Computed values

HSE06//r²SCAN+rVV10 predicts that HF-loaded (8.1 per nm²) GaN(10-10) with one F bound to each top Ga and one H bound to each top N (0.99 nm² surface cell) (remark: a rebuilt layer, which a real surface needn't reach) has a valence-band maximum (VBM) of the upper half-slab on the absolute vacuum scale of -9.19 eV and a LUMO level of the upper half of the slab relative to vacuum of -5.26 eV.
HSE06//r²SCAN+rVV10 gives 4H-SiC(000-1) with a full H monolayer on the surface C atoms, after 12.2 nm⁻² of the H have been replaced by Br (0.98 nm² surface cell) (remark: a rebuilt layer, which a real surface needn't reach; on the hexagonally stacked one of this polytype's two terraces; r2SCAN+rVV10 missed its lab check on level shifts) a valence-band maximum (VBM) of the upper half-slab on the absolute vacuum scale of -4.47 eV and a LUMO level of the upper half of the slab relative to vacuum of -3.35 eV.
r²SCAN+rVV10 predicts that initially clean AlN(10-10) after adsorption of 13.0 Cl atoms per nm² (0.93 nm² surface cell) (remark: a rebuilt layer, which a real surface needn't reach) has a valence-band maximum (VBM) of the upper half-slab on the absolute vacuum scale of -7.68 eV and a LUMO level of the upper half of the slab relative to vacuum of -5.10 eV.
r²SCAN+rVV10 predicts that tetragonal SrTiO₃(001) with TiO₂ termination, initially bare, after exchange of 5.0 O/nm², each for 2 F (1.21 nm² surface cell) (remark: a rebuilt layer, which a real surface needn't reach; the slab may be too thin) has a valence-band maximum (VBM) of the upper half-slab on the absolute vacuum scale of -7.24 eV and a LUMO level of the upper half of the slab relative to vacuum of -4.69 eV.
r²SCAN+rVV10 predicts that (2×1) Ge(100) with H on every dimer atom, one each, after 1.6 nm⁻² of the H is displaced by Br (1.28 nm² surface cell) (remark: this method missed its lab check on level shifts) has a valence-band maximum (VBM) of the upper half-slab on the absolute vacuum scale of -5.46 eV and a LUMO level of the upper half of the slab relative to vacuum of -4.08 eV.
HSE06//r²SCAN+rVV10 gives the unmodified α-Al₂O₃(1-102) surface (1.22 nm² surface cell) a valence-band maximum (VBM) of the upper half-slab on the absolute vacuum scale of -7.35 eV and a LUMO level of the upper half of the slab relative to vacuum of -1.57 eV.